Task: estimate the r2SCAN result for B19 WIr (space group Pmma).
Answer: Drude plasma energy ħΩ_p 6.59 eV, RMS Fermi velocity 6.46 ×10⁵ m/s, product of electrical resistivity ρ and carrier mean free path λ 7.73 ×10⁻¹⁶ Ω m², smallest intraband plasma frequency 6.26 eV, maximum plasma energy ħω_p 7.01 eV and ρλ along the most favorable axis 6.78 ×10⁻¹⁶ Ω m²

Q: What does r2SCAN give for monoclinic yttrium iron silicide Y3FeSi3 (space group C2/m) (remark: metallic, and in good metals electrons carry most of the heat)?
A: The Pugh's ratio B/G is 1.35, the vl is 6.17 km s⁻¹, the shear sound velocity is 3.77 km s⁻¹, the average speed of sound is 4.16 km s⁻¹, the ΘD is 455 K and the minimum phonon thermal conductivity is 1.0 W m⁻¹ K⁻¹.

Task: estimate the r2SCAN result for tetragonal Cu2FeGa intermetallic (space group P4/mmm).
Answer: CIELAB lightness L* 85, CIE 1976 a* coordinate 1, yellowness (b*) 1 and chroma (C*ab) 1

Task: estimate the r2SCAN+rVV10 result for monoclinic strontium silver bromide SrAg2Br4 (space group C2/m).
Answer: Ag 4d orbital occupancy per atom 9.9, centroid of the occupied Ag 4d PDOS (E_VBM = 0) -2.06 eV, Br 4p orbital occupancy per atom 5.7 and centroid of the occupied Br 4p PDOS (E_VBM = 0) -1.96 eV